First-principles data

Im-3m V(100) on Fd-3m ZnAl2O4(100), fit 2 by r²SCAN+rVV10 with HSE06 band edges (remark: this method failed a lab check: a barrier's change between two metals on one substrate) => E_c − E_F at the interface 1.02 eV, E_F − E_v at the interface 5.02 eV
cubic Mo(100) deposited on cubic SrSe(100), coincidence cell 2 by r²SCAN+rVV10 with HSE06 band edges (remark: this method failed a lab check: a barrier's change between two metals on one substrate) => E_c − E_F at the interface 0.422 eV, E_F − E_v at the interface 2.52 eV